First-principles data

| Compound | Case | Functional | Remark | Result |
|---|---|---|---|---|
| adsorbed AlH2F on Al/Rh-terminated RhAl(110) | - | r2SCAN+rVV10//rev-vdW-DF2 | the same calculation in rev-vdW-DF2 missed its lab check | adsorption energy, with more negative values meaning stronger binding -3.59 eV; formation energy relative to Al(s), HF(g) and H2(g) -3.91 eV |
| AlMe2Cl adsorbed on bare Ge(100), with buckled dimers (p(2×2)) | associative (non-dissociative) adsorption at 0.78 nm⁻² | RPA@PBEsol//r2SCAN+rVV10 | not checked against measurements; counts from the monomer, though the vapour can be largely dimers; at best metastable, as a reacted form is lower in r2SCAN+rVV10 | E_ad (negative values indicate attraction to the surface) -1.28 eV |
| Cu(acac)2 adsorbed on Al-terminated θ-CuAl2(001) precovered with 1.6 acac per nm² | 1.83 nm² cell, acac: acetylacetonate | RPBE//rev-vdW-DF2 | the same calculation in rev-vdW-DF2 missed its lab check on clean surfaces; the surface itself rearranges; the layer rearranges into a higher form than its reference, and a lower one may exist; it may split as it lands | adsorption energy, with more negative values meaning stronger binding -0.71 eV |
| cyclo[CH2CH2CH2CHCH] on Si-terminated C54 TiSi2(111) | - | optB88-vdW//rev-vdW-DF2 | the same calculation in rev-vdW-DF2 missed its lab check | adsorption energy, with more negative values meaning stronger binding -0.76 eV; formation energy ΔE_f with respect to gaseous CH4 and H2 4.04 eV |
| tBuNH2 adsorbed on bare Rh(111) | associative (non-dissociative) adsorption at 1.01 nm⁻² | vdW-DF2 | the same calculation in r2SCAN+rVV10 missed its lab check | E_ad (negative values indicate attraction to the surface) -1.09 eV |
| butanal adsorbed on bare monoclinic WO3(001) | associative (non-dissociative) adsorption at 0.92 nm⁻² | RPBE-D3//r2SCAN+rVV10 | - | E_ad (negative values indicate attraction to the surface) -0.92 eV |
| IrAl(110) slab, Al/Ir-terminated, with adsorbed atomic I | - | optB88-vdW//rev-vdW-DF2 | the same calculation in rev-vdW-DF2 missed its lab check | adsorption energy, with more negative values meaning stronger binding -2.84 eV; formation energy ΔE_f with respect to gaseous HI and H2 -1.77 eV |
| IrCp(CO)2 adsorbed on Ir(211) | - | RPBE//rev-vdW-DF2 | the same calculation in rev-vdW-DF2 missed its lab check; a pose with a barely broken bond is lower; some starts fell apart, so it may be short-lived | adsorption energy, with more negative values meaning stronger binding -2.63 eV; E_f (vs. Ir(s), CH4(g), H2O(g), H2(g)) 8.07 eV |
| HI adsorbed on Mo(110) already carrying 6.2 I adatoms per square nanometre | slab cell with a surface area of 1.12 nm² | optB88-vdW//rev-vdW-DF2 | the same calculation in rev-vdW-DF2 missed its lab check on clean surfaces | adsorption energy, with more negative values meaning stronger binding -0.28 eV |
| MgCp2 adsorbed on hydroxylated wurtzite ZnO(10-10), with 3.0 terminal OH, 3.0 bridging OH and 3.0 H2O per nm² | associative (non-dissociative) adsorption at 0.75 nm⁻² | r2SCAN+rVV10 | not checked against measurements; partly dissociated, with a bond stretched by over 18%; the gap nearly closes, so it's sensitive to the cell and method; a bond of the surface opens | E_ad (negative values indicate attraction to the surface) -1.33 eV |
| RuCp2 adsorbed on chlorinated rutile TiO2(110), with 2.6 terminal Cl and 2.6 bridging Cl per nm² | coverage 0.87 per nm², intact | r2SCAN+rVV10 | not checked against measurements; the gap nearly closes, so it's sensitive to the cell and method; depends on the slab's thickness | E_ad (negative values indicate attraction to the surface) -0.94 eV |
| Si2H6 adsorbed on Si0.5Ge0.5(100)-(2×1), with one Cl on each dimer atom | coverage 0.82 per nm², intact | RPBE-D3//r2SCAN+rVV10 | not checked against measurements; one random arrangement of the alloy; at best metastable, as a reacted form is lower in r2SCAN+rVV10 | E_ad (negative values indicate attraction to the surface) -0.22 eV |
| CO adsorbed on Ru(0001) already carrying 13.8 O adatoms per square nanometre | slab cell with a surface area of 1.02 nm² | rev-vdW-DF2 | this method missed its lab check on clean surfaces | adsorption energy, with more negative values meaning stronger binding -0.83 eV; adsorption energy penalty vs. the clean surface (positive = weaker binding) 1.20 eV |
| dicobalt hexacarbonyl tert-butylacetylene adsorbed on TiN(111), with a full layer of O in the places of the next N | associative (non-dissociative) adsorption at 0.68 nm⁻² | r2SCAN+rVV10 | not checked against measurements; an idealized termination | E_ad (negative values indicate attraction to the surface) -0.82 eV |
| CH2F2 adsorbed on hydroxylated monoclinic ZrO2(-111), with 4.5 bridging OH per nm² | coverage 0.75 per nm², intact | HSE06-D3//r2SCAN+rVV10 | not checked against measurements | E_ad (negative values indicate attraction to the surface) -0.55 eV |
| adsorbed Cl atom on the bare (100) surface of MgO | adsorbate surface density 0.71 × 10¹⁸ m⁻² | RPBE-D3//r2SCAN+rVV10 | not checked against measurements | E_ad (negative values indicate attraction to the surface) -1.41 eV; adsorption energy E_ads, with ½ E(Cl2) as the adsorbate reference -0.11 eV |
| TiCl4 adsorbed on bare hexagonal La2O3(0001) | associative (non-dissociative) adsorption at 0.83 nm⁻² | RPA+rSE@PBEsol//r2SCAN+rVV10 | not checked against measurements | E_ad (negative values indicate attraction to the surface) -2.53 eV |
| MoCl5 on the clean bixbyite Y2O3(111) surface | associative (non-dissociative) adsorption at 0.52 nm⁻² | rev-vdW-DF2//r2SCAN+rVV10 | not checked against measurements; at best metastable, as a reacted form is lower in r2SCAN+rVV10 | E_ad (negative values indicate attraction to the surface) -3.80 eV |
| β-phase Si3N4(10-10) with 4.5 NH2 and 4.5 NH per square nanometre and H2S adsorbed on it | associative (non-dissociative) adsorption at 0.76 nm⁻² | HSE06-D3//r2SCAN+rVV10 | not checked against measurements | E_ad (negative values indicate attraction to the surface) -0.52 eV |
| SiMe3(OMe) adsorbed on amorphous Si2N2O with 1.7 NH2, 3.4 OH and 3.4 NH per nm² | coverage 0.85 per nm², intact | rev-vdW-DF2//r2SCAN+rVV10 | not checked against measurements; one small patch, and a learned potential made the glass; the surface is metastable, as it has a lower form | E_ad (negative values indicate attraction to the surface) -0.73 eV |
| Co(CO)3(NO)/m-HfO2(-111) adsorption system, fluorinated surface with 18.3 fluorine atoms/nm² | associative (non-dissociative) adsorption at 0.76 nm⁻² | r2SCAN+rVV10 | not checked against measurements; the surface is metastable, as it has a lower form | E_ad (negative values indicate attraction to the surface) -0.59 eV |
| Ru(EtCp)2 adsorbed on bare β-Mo2N(001) | associative (non-dissociative) adsorption at 0.69 nm⁻² | rev-vdW-DF2 | the same calculation in r2SCAN+rVV10 missed its lab check; partly dissociated, with a bond stretched by over 18%; the surface is metastable, as it has a lower form | E_ad (negative values indicate attraction to the surface) -2.10 eV |
| CpH adsorbed on Si-terminated MnP-type RhSi(011) (axes b < a < c) | - | RPBE//rev-vdW-DF2 | the same calculation in rev-vdW-DF2 missed its lab check | adsorption energy, with more negative values meaning stronger binding -0.64 eV; formation energy ΔE_f with respect to gaseous CH4 and H2 5.86 eV |
| MeSH adsorbed on Si(100)-(2×1), with one OH and one H on each dimer, and every OH on the same side of the row | coverage 0.85 per nm², intact | RPBE-D3//r2SCAN+rVV10 | not checked against measurements | E_ad (negative values indicate attraction to the surface) -0.47 eV |
| 3-hexyne adsorbed on hydroxylated α-Al2O3(0001), with 15.3 bridging OH per nm² | associative (non-dissociative) adsorption at 0.73 nm⁻² | HSE06-D3//r2SCAN+rVV10 | not checked against measurements | E_ad (negative values indicate attraction to the surface) -0.83 eV |
| atomic O adsorbed on fluorinated β-Ga2O3(010), with 2.9 terminal F and 8.7 bridging F per nm² | adsorbate surface density 0.73 × 10¹⁸ m⁻² | HSE06-D3//r2SCAN+rVV10 | not checked against measurements; the surface is metastable, as it has a lower form; a bond of the surface opens | E_ad (negative values indicate attraction to the surface) -1.32 eV; adsorption energy E_ads, with ½ E(O2) as the adsorbate reference 1.39 eV |
| SiH2-adsorbed α-cristobalite SiO2 (101) surface, 4.9 single silanol groups/nm² | associative (non-dissociative) adsorption at 0.61 nm⁻² | ωB97M-V//r2SCAN+rVV10 | the same calculation in r2SCAN+rVV10 missed its lab check; at best metastable, as a reacted form is lower in r2SCAN+rVV10 | E_ad (negative values indicate attraction to the surface) -1.06 eV |
| CoSi(100) slab, Co/Si-terminated, with adsorbed atomic Cl | - | optB88-vdW//rev-vdW-DF2 | the same calculation in rev-vdW-DF2 missed its lab check | adsorption energy, with more negative values meaning stronger binding -3.41 eV; formation energy ΔE_f with respect to gaseous HCl and H2 -1.21 eV |
| SiH2Cl2 on an initially clean (10-10) surface of GaN | associative (non-dissociative) adsorption at 1.01 nm⁻² | ωB97M-V//r2SCAN+rVV10 | not checked against measurements; at best metastable, as a reacted form is lower in r2SCAN+rVV10 | E_ad (negative values indicate attraction to the surface) -0.80 eV |
| CO adsorbed on OH-terminated 4H-SiC(0001), with one OH on each top Si atom | associative (non-dissociative) adsorption at 1.02 nm⁻² | HSE06-D3//r2SCAN+rVV10 | not checked against measurements; an idealized termination | E_ad (negative values indicate attraction to the surface) -0.15 eV |
| CF3COOH on clean Co(0001) | associative (non-dissociative) adsorption at 1.19 nm⁻² | rev-vdW-DF2 | the same calculation in r2SCAN+rVV10 missed its lab check | E_ad (negative values indicate attraction to the surface) -0.71 eV |
| NiCp2 adsorbed on Ni/Si-terminated NiSi(111) precovered with 2.6 Si per nm² | slab cell with a surface area of 1.54 nm² | rev-vdW-DF2 | this method missed its lab check on clean surfaces | adsorption energy, with more negative values meaning stronger binding -1.63 eV; adsorption energy penalty vs. the clean surface (positive = weaker binding) 0.28 eV |